Computed values

At the BLYP level, Ga7AlAs7Sb (R3m) shows a calculated band gap E$_{g}$ of 0.00 eV.
At the r2SCAN+SOC level, ordered In$_{0.75}$Al$_{0.25}$As$_{0.5}$P$_{0.5}$ (Pmm2, #25) shows a calculated band gap E$_{g}$ of 0.99 eV.
According to HSE06 hybrid DFT, RuGa$_{3}$ (P4$_{2}$/mnm, #136) has a calculated band gap E$_{g}$ of 0.78 eV.
At the DFT (PBEsol) level, Zn2Ga2O5 (R3m) (-3% biaxial strain in the (10-10) plane) shows a calculated band gap E$_{g}$ of 1.22 eV.
At the r2SCAN meta-GGA level, Ca$_{4}$AuCu (I422, #97) (-1% biaxial strain parallel to (001)) shows a calculated band gap E$_{g}$ of 0.00 eV.
At the HSE06 hybrid DFT level, NaLi2AcP2 (P-3m1) (-4.5% biaxial strain in the (0001) plane) shows a calculated band gap E$_{g}$ of 1.17 eV.
According to DFT (PBEsol), CaLa$_{2}$Ga$_{3}$ (P4/mmm, #123) (uniaxially strained by +2.4% along [001]) has a calculated band gap E$_{g}$ of 0.00 eV.
At the HSE06 hybrid DFT level, Cd3Zn2STe4 (Cm) (-1.2% biaxial strain in the (010) plane) shows a calculated band gap E$_{g}$ of 1.73 eV.
According to HSE06 hybrid DFT, cubic antiperovskite Ca$_{3}$SnO has a calculated band gap E$_{g}$ of 0.38 eV.
According to HSE06 hybrid DFT, BaLaZn$_{2}$Sn$_{2}$ (P$\bar{3}$m1, #164) has a calculated band gap E$_{g}$ of 0.00 eV.
At the rMS-RPBEl level, Ag$_{2}$Ru$_{5}$ (I4/mmm, #139) shows a calculated band gap E$_{g}$ of 0.00 eV.
At the HSE06 hybrid DFT level, ordered Al$_{2}$Sb$_{0.5}$As$_{0.5}$Bi (I$\bar{4}$, #82) shows a calculated band gap E$_{g}$ of 1.12 eV.